Calculations on Mn$_3$Pt$_2$ (No. 123) with r²SCAN (remark: not the ground state) yield a magnetic moment of 2.58 μB/atom.

With r2SCAN+rVV10, we obtain for Mn$_3$V$_2$O$_8$ (manganese orthovanadate) (No. 2) a magnetic moment of 1.15 μB/atom.

With HSE, we obtain for Fe$_4$NiPt (No. 65) a magnetic moment of 2.27 μB/atom.

Calculations on Fe$_3$Pd$_2$Pt (No. 65) with optB88-vdW yield a magnetic moment of 1.62 μB/atom.

Calculations on Al$_2$Co$_2$MoNi (No. 107) with HSE12 (remark: doubtful: it relaxed to a cell whose proportions differ from the given one's by over 8%) yield a magnetic moment of 0.63 μB/atom.

Calculations on Rb2MnSnS4 (I-42m) with r2SCANh yield a magnetic moment of 0.00 μB/atom.

With HSE, we obtain for MnNi5 (Cmmm) a magnetic moment of 1.32 μB/atom.

With SCAN, we obtain for L10 IrMn (under uniaxial strain of +0.75% in the [001] direction) a magnetic moment of 0.00 μB/atom.